DFT results

compound & space group & system & method & remark & DOS near E$_F$ (about ±0.4 eV) [states/eV per atom] \\
\hline
hexagonal Mo$_4$Co$_3$ & P6/mmm, hexagonal & vanadium on the Mo site (14-fold site), dopant: V, 25% & DFT (PBEsol) & doubtful & 1.011 \\
A15 Ta$_3$Au & Pm$\bar{3}$n, cubic & Cr$_{Au}$ center, 1 out of 8 & DFT (PBEsol) & - & 1.002 \\